First-principles data

[DD-RSH-CAM with spin-orbit coupling] orthorhombic Sb2O3 (Pccn): calculated DD-RSH-CAM direct–fundamental gap difference E_g,dir − E_g = 0.00 eV
[DD-RSH-CAM with spin-orbit coupling] InAl4N5 (Cmc21): calculated DD-RSH-CAM direct–fundamental gap difference E_g,dir − E_g = 0.00 eV
[DD-RSH-CAM with spin-orbit coupling] Rb2SrTaO3N (Pc): calculated DD-RSH-CAM direct–fundamental gap difference E_g,dir − E_g = 0.09 eV
[DD-RSH-CAM with spin-orbit coupling] HgCdSi2As4 (P2221): calculated DD-RSH-CAM direct–fundamental gap difference E_g,dir − E_g = 0.00 eV